1. S1 Sc2 Te1(022̄1) (R3m): r2SCAN+rVV10 surface energy per unit area 1.08 J m⁻²
2. N1 Zr3(213̄1) (P6₃22): LDA surface energy per unit area 2.23 J m⁻²
3. N2 Si1 Zn1(100) (P4₁2₁2): r2SCAN surface energy per unit area 1.60 J m⁻²
4. Bi1 Cu16 Hg8 I1 Si7 Te31(111) (Cm): r2SCAN surface energy per unit area 0.30 J m⁻²